Computed values

Fe3 Pd2 (No. 123) by DFT (r2SCAN) => enthalpy of formation -0.10 eV/atom
Bi1 Ca1 Li3 Pt2 Sn1 (No. 115) by DFT (r2SCAN) => second-largest principal plasma energy ħω_p as a fraction of the largest 1, solar absorptance of a flat surface 49 %, luminous transmittance in daylight (10 nm film) 53 %, plasmonic quality factor −ε1/ε2 at 633 nm 0.00, optical reflectance for 633 nm light 28 %, difference in reflectivity between polarization directions at a wavelength of 633 nm 8 points